Simulation summary

formula  space group  case  functional  remark  result
sinoite (Si2N2O)  -  Sb atom occupying a Si lattice site, 1 in 12  DFT-PBEsol  -  net spin moment of the cell 1 μB; largest spin moment on one atom 0.192 μB
InScN2  Cm  Ge substituting for N (site 2 of 6), 1 in 18  DFT (LDA)  doubtful: the moment doesn't fit the electron count, so bands are partly filled on this k-mesh  net spin moment of the cell 0.607 μB; largest spin moment on one atom 0.120 μB
C  -  substitutional F dopant in a sheet, under +3.2% of biaxial strain in its plane, 1 in 32  DFT-PBE  -  net spin moment of the cell 1 μB; largest spin moment on one atom 0.235 μB
tetragonal MoNiSr2O6  -  neutral Sr vacancy, 40-atom cell  DFT (r2SCAN)  -  net spin moment of the cell 6 μB; largest spin moment on one atom 1.396 μB
BaSb2O6  P-31m  neutral Sb vacancy, 27-atom cell  r²SCAN+D3(BJ)  -  net spin moment of the cell 5 μB; largest spin moment on one atom 0.632 μB
HfSnGe2O8  C222  neutral Ge vacancy, 36-atom cell  DFT-PBE  doubtful: the moment doesn't fit the electron count, so bands are partly filled on this k-mesh  net spin moment of the cell 2.917 μB; largest spin moment on one atom 0.576 μB
LiF2H  R-3m  Cd atom occupying a Li lattice site, 1 in 16  SCAN  -  net spin moment of the cell 1 μB; largest spin moment on one atom 0.293 μB
InScSi2O7  C2  N atom occupying an O lattice site (site 3 of 4), 7.14% N  DFT-PBEsol  -  net spin moment of the cell 0.999 μB; largest spin moment on one atom 0.496 μB
ZrNCl  -  neutral N vacancy in a sheet, 24-atom cell  revTPSS  doubtful: the moment doesn't fit the electron count, so bands are partly filled on this k-mesh  net spin moment of the cell 0.556 μB; largest spin moment on one atom 0.061 μB
ZrTiS4  P3m1  neutral S vacancy (site 3 of 4), 24-atom cell  HSE03  doubtful  net spin moment of the cell 1.989 μB
Au2RbK  Fm-3m  neutral Au vacancy, 32-atom cell  PBE0  doubtful: the k-mesh, or the interpolation on it, may be too coarse  net spin moment of the cell 1 μB; largest spin moment on one atom 0.005 μB
Ge3Si3N8  P-6  In atom occupying a Ge lattice site, 1 in 6  mBJ  doubtful  net spin moment of the cell 0.999 μB; largest spin moment on one atom 0.530 μB